Calculated properties

Task: estimate the OFR2 result for a V_{N}⁰ center (site 3 of 5) in monoclinic Hf₈CN₇ (P2/m) (32-atom cell).
Answer: near-Fermi-level density of states (DOS, window half-width ≈ 0.4 eV) 0.260 states/eV per atom